r2SCAN meta-GGA predicts that the fcc Cu Σ13 (320)[001] symmetric tilt grain boundary containing Ar (substituting for Cu 0.7 Å from the boundary plane, one solute atom per 0.69 nm²) (remark: this method missed its lab check) has a segregation energy from a substitutional site in bulk Cu (negative if bound) of -1.06 eV.